Computed values

Ag3P11 (space group Cm)
functional: r²SCAN
electron mass (at 17° from the normal to the ab plane): 0.44 m_e
electron mass (at 17° from a): 0.66 m_e
electron mass (along b): 0.97 m_e

SrLaAgSe3 (space group Pnma)
functional: r²SCAN+rVV10
volume: 27.3 Å³ per atom